gaseous SiHBr2I, name: dibromoiodosilane by binary-encounter-Bethe (BEB) theory on G0W0 levels//ωB97X-D3(BJ) (remark: not checked against measurements) -> E(σ_max) for electron-impact ionization 58 eV
gaseous InCl2(NiPr2), name: dichloro(diisopropylamido)indium by binary-encounter-Bethe (BEB) theory on G0W0 levels//ωB97X-D3(BJ) (remark: not checked against measurements) -> E(σ_max) for electron-impact ionization 74 eV
gaseous As(NEtMe)2(OH), name: bis(ethylmethylamino)(hydroxy)arsine by binary-encounter-Bethe (BEB) theory on G0W0 levels//ωB97X-D3(BJ) (remark: not checked against measurements) -> E(σ_max) for electron-impact ionization 74 eV
gaseous CH3OO, name: methylperoxyl radical by binary-encounter-Bethe (BEB) theory on G0W0 levels//ωB97X-D3(BJ) (remark: not checked against measurements) -> E(σ_max) for electron-impact ionization 92 eV